Simulation summary

When Cd4Mn5SbTe8 (I-4m2) is calculated with r²SCAN+rVV10, quasi-harmonic to first order, the mean linear thermal expansion at 300 K by r2SCAN with dispersion forces is 3.5 10⁻⁶/K, the mean linear thermal expansion from 300 to 1000 K by r2SCAN is 4.0 10⁻⁶/K, the mean Grüneisen parameter at 300 K by r2SCAN is 0.36 and the thermal pressure coefficient at 300 K by r2SCAN is 0.44 MPa/K.